amorphous SiO₂ surface with OH at an areal density of 4.1 nm⁻², C atom (in C9H24HfN3; bonded to 3 H and N; one of 3 alike) of the adsorbed product of the step O-H* + Hf(NEtMe)4 → O-Hf(NEtMe)3* + HNEtMe, θ = 0.69 nm⁻²
functional: r2SCAN on r2SCAN+rVV10 geometries
remark: one small patch, and a learned potential made the glass; the surface is metastable, as it has a lower form; the product may have lower forms
ground-state QTAIM charge of C: 0.40 e
Bader charge on core-ionised C, counting the hole's positive charge: -0.74 e
Bader electrons gained by the adsorbate upon core-hole creation (overestimates the charge transfer): 0.09
initial-state C 1s CLS range over like atoms (max − min): 0.36 eV